Computed values

Task: estimate the HSE06 ΔSCF on r²SCAN+rVV10 geometries result for a surface Hf atom (bonded to 6 O, and to N of the adsorbate; 0.8 Å below the adsorbate-free surface's top heavy atom; one of 2 alike) beside intact adsorbed HfCp(NMe2)3 on bare monoclinic HfO2(-111) (coverage 0.76 per nm²) (remark: its lab check passed, but had no case like this; its calibration, in a metal, may not carry over; less sure for a transition metal in a compound).
Answer: binding energy E_b of the hafnium 4f7/2 level with respect to the vacuum level of the surface without adsorbates (calibrated to one measured line) 21.30 eV

Q: What does LAK + Boltzmann transport with a constant mean free path give for Sr₂Cu₆P₅ (space group I4/mmm, #139) (after r2SCAN structural relaxation) (remark: the same calculation in r2SCAN missed its lab check)?
A: The weak-field ordinary Hall coefficient at 295 K with the magnetic field along the a axis is 18.1 ×10⁻¹⁰ m³/C, the ordinary part of the weak-field Hall coefficient at 295 K for H//c (R_H < 0 if electron-like) is 8.72 ×10⁻¹⁰ m³/C and the direction-averaged ordinary low-field Hall coefficient R_H at 295 K (negative for electrons) is 15.0 ×10⁻¹⁰ m³/C.